Computed values

| Crystal | Case | Method | Remark | Result |
|---|---|---|---|---|
| a-InGaZnO4 (cooling rate 3 K/ps) | O atom (bonded to 1 In and 2 Ga at 1.84 to 2.15 Å), quenched, defect-free, sample ID 8 | r2SCAN with semicore states | such values missed their lab check; a learned potential made the glass | oxygen-17 quadrupolar coupling C_Q 2.46 MHz |
| a-InGaZnO (In:Ga:Zn = 2:1:2) | O atom (bonded to 1 Ga and 3 Zn; 3.88 Å from the defect) at interstitial H (charge -1; as a hydroxyl; nearest metals Ga at 2.4 Å, Zn at 2.4 Å, Zn at 2.6 Å, Zn at 2.7 Å and Zn at 2.9 Å) | HSE06 on r2SCAN geometries | such values missed their lab check; a learned potential made the glass; metals trap two of the electrons, and in HSE06 such forms are almost never as stable as charge +1; includes a lasting rearrangement of the glass | oxygen-17 quadrupolar coupling C_Q 1.45 MHz |
| amorphous In-Ga-Zn oxide (In:Ga:Zn = 1:3:6) | O atom (bonded to 1 In and 3 Zn; 2.64 Å from the defect) at an O vacancy (charge 0; the missing O was bonded to 1 Ga and 3 Zn; nearest metals Zn at 1.4 Å, Zn at 1.6 Å, Zn at 2.0 Å, Ga at 2.5 Å and Zn at 2.9 Å) | HSE06 on r2SCAN geometries | such values missed their lab check; a learned potential made the glass; the sign means little, as η is near 1 | oxygen-17 quadrupolar coupling C_Q -1.20 MHz |
| a-InGaZnO (In:Ga:Zn = 1:3:2) | O atom (bonded to 2 Ga and 1 Zn; 3.53 Å from the defect) at interstitial H (charge +1; as a hydroxyl; nearest metals Ga at 2.5 Å, Zn at 2.6 Å, Zn at 2.6 Å, Zn at 2.7 Å and Zn at 2.7 Å) | HSE06 on r2SCAN geometries | such values missed their lab check; a learned potential made the glass | oxygen-17 quadrupolar coupling C_Q 4.97 MHz |
| amorphous ternary oxide containing indium and zinc in a mole ratio of 1 to 3 | O atom (bonded to 2 In and 2 Zn at 2.00 to 2.16 Å), quenched, defect-free, sample ID 3 | r2SCAN with semicore states | such values missed their lab check; a learned potential made the glass | oxygen-17 quadrupolar coupling C_Q 2.47 MHz |
| amorphous ternary oxide containing indium and zinc in a mole ratio of 2 to 1 | O atom (bonded to 2 In and 2 Zn; 2.95 Å from the defect) at interstitial H (charge -1; as H on metal; nearest metals Zn at 1.7 Å, In at 1.8 Å, Zn at 3.0 Å, In at 3.2 Å and In at 3.3 Å) | r²SCAN | such values missed their lab check; a learned potential made the glass; usually not the lowest form at this charge; the sign means little, as η is near 1 | oxygen-17 quadrupolar coupling C_Q -1.67 MHz; quadrupolar asymmetry parameter ηQ 0.95 |
| a-InGaZnO (In:Ga:Zn = 4:2:3) | O atom (bonded to 2 In, 1 Ga and 1 Zn at 1.94 to 2.20 Å), quenched, defect-free, sample ID 3 | r²SCAN | such values missed their lab check; a learned potential made the glass | oxygen-17 quadrupolar coupling C_Q -3.30 MHz; quadrupolar asymmetry parameter ηQ 0.19 |
| amorphous ternary oxide containing gallium and zinc in a mole ratio of 5 to 1 | O atom (bonded to 3 Ga; 3.53 Å from the defect) at interstitial H (charge -1; as a hydroxyl; nearest metals Ga at 2.3 Å, Zn at 2.8 Å, Ga at 3.0 Å, Ga at 3.1 Å and Ga at 3.1 Å) | HSE06 on r2SCAN geometries | such values missed their lab check; a learned potential made the glass; metals trap two of the electrons, and in HSE06 such forms are almost never as stable as charge +1 | oxygen-17 quadrupolar coupling C_Q 5.34 MHz |
| amorphous In-Ga oxide (In:Ga = 3:1) | O atom (bonded to 3 In and 1 Ga; 3.80 Å from the defect) at an O vacancy (charge 0; the missing O was bonded to 3 In; nearest metals In at 1.7 Å, In at 2.0 Å, In at 2.1 Å, In at 3.7 Å and In at 3.7 Å) | r²SCAN | such values missed their lab check; a learned potential made the glass; the structure isn't a minimum in HSE06; it may ionize in a larger cell | oxygen-17 quadrupolar coupling C_Q 2.58 MHz; quadrupolar asymmetry parameter ηQ 0.24 |
| amorphous In-Ga-Zn oxide (In:Ga:Zn = 1:1:2) | O atom (bonded to 1 Ga and 3 Zn; 3.04 Å from the defect) at interstitial H (charge -1; as a hydroxyl; nearest metals Zn at 2.5 Å, Zn at 2.5 Å, Zn at 2.6 Å, Ga at 2.7 Å and In at 2.8 Å) | HSE06 on r2SCAN geometries | such values missed their lab check; a learned potential made the glass; metals trap two of the electrons, and in HSE06 such forms are almost never as stable as charge +1; includes a lasting rearrangement of the glass | oxygen-17 quadrupolar coupling C_Q -1.77 MHz |
| a-InGaZnO (In:Ga:Zn = 3:1:1) | O atom (neighbours Ga at 1.85 Å (which has 4 O), Ga at 2.02 Å (5 O), In at 2.04 Å (4 O); 2.77 Å from the defect) at interstitial H (charge -1; as H on metal; nearest metals In at 1.8 Å, In at 2.2 Å, Ga at 2.6 Å, In at 2.8 Å and In at 3.4 Å) | LAK on r2SCAN geometries | such values missed their lab check; a learned potential made the glass; usually not the lowest form at this charge; includes a lasting rearrangement of the glass | oxygen-17 quadrupolar coupling C_Q 4.59 MHz; quadrupolar asymmetry parameter ηQ 0.34 |
| Ga2O3 with an amorphous structure | O atom (bonded to 3 Ga; 2.88 Å from the defect) at interstitial H (charge -1; as a hydroxyl; nearest metals Ga at 2.4 Å, Ga at 2.4 Å, Ga at 2.5 Å, Ga at 2.8 Å and Ga at 3.2 Å) | r²SCAN | such values missed their lab check; a learned potential made the glass; metals trap two of the electrons, and in HSE06 such forms are almost never as stable as charge +1; includes a lasting rearrangement of the glass | oxygen-17 quadrupolar coupling C_Q 6.58 MHz; quadrupolar asymmetry parameter ηQ 0.30 |
| a-InGaZnO (In:Ga:Zn = 2:1:1) | O atom (bonded to 3 In; 3.59 Å from the defect) at an O vacancy (charge 0; the missing O was bonded to 3 In and 1 Zn; nearest metals Zn at 1.8 Å, In at 1.9 Å, In at 2.1 Å, In at 2.2 Å and In at 3.6 Å) | HSE06 on r2SCAN geometries | such values missed their lab check; a learned potential made the glass; includes a lasting rearrangement of the glass | oxygen-17 quadrupolar coupling C_Q 3.96 MHz |
| amorphous In-Ga oxide (In:Ga = 2:1) | O atom (bonded to 3 In and 1 Ga; 3.87 Å from the defect) at an O vacancy (charge 0; the missing O was bonded to 4 In; nearest metals In at 1.9 Å, In at 2.1 Å, In at 2.2 Å, In at 2.6 Å and In at 3.6 Å) | LAK on r2SCAN geometries | such values missed their lab check; a learned potential made the glass; it may ionize in a larger cell | oxygen-17 quadrupolar coupling C_Q -1.84 MHz |
| amorphous ternary oxide containing indium and gallium in a mole ratio of 1 to 2 | O atom (bonded to 2 In and 1 Ga; 2.57 Å from the defect) at an O vacancy holding one H (charge +1; as H on metal; the missing O was bonded to 4 In; nearest metals In at 2.1 Å, In at 2.2 Å, In at 2.3 Å, Ga at 3.3 Å and In at 3.6 Å) | LAK on r2SCAN geometries | such values missed their lab check; a learned potential made the glass | oxygen-17 quadrupolar coupling C_Q 3.75 MHz |
| amorphous In-Ga-Zn oxide (In:Ga:Zn = 5:1:3) | O atom (bonded to 2 In and 2 Zn; 2.44 Å from the defect) at interstitial H (charge -1; as H on metal; nearest metals Zn at 1.7 Å, In at 1.7 Å, Zn at 2.5 Å, In at 3.1 Å and In at 3.3 Å) | LAK on r2SCAN geometries | such values missed their lab check; a learned potential made the glass; usually not the lowest form at this charge | oxygen-17 quadrupolar coupling C_Q 2.46 MHz |
| a-InGaZnO (In:Ga:Zn = 2:2:1) | O atom (bonded to 1 In, 2 Ga and 1 Zn at 1.88 to 2.29 Å), quenched, defect-free, sample ID 7 | HSE06 on r2SCAN geometries | such values missed their lab check; a learned potential made the glass | oxygen-17 quadrupolar coupling C_Q -2.97 MHz |
| amorphous In-Zn oxide (In:Zn = 1:5) | O atom (bonded to 1 In and 3 Zn; 2.73 Å from the defect) at interstitial H (charge -1; as H on metal; nearest metals Zn at 1.6 Å, In at 2.1 Å, Zn at 2.6 Å, Zn at 3.2 Å and Zn at 3.2 Å) | LAK on r2SCAN geometries | such values missed their lab check; a learned potential made the glass; usually not the lowest form at this charge | oxygen-17 quadrupolar coupling C_Q 1.90 MHz |
| amorphous ternary oxide containing indium and zinc in a mole ratio of 1 to 1 | O atom (bonded to 4 Zn; 3.24 Å from the defect) at interstitial H (charge +1; as a hydroxyl; nearest metals Zn at 2.3 Å, Zn at 2.5 Å, In at 2.6 Å, Zn at 2.9 Å and In at 2.9 Å) | LAK on r2SCAN geometries | such values missed their lab check; a learned potential made the glass; the sign means little, as η is near 1 | oxygen-17 quadrupolar coupling C_Q 1.88 MHz |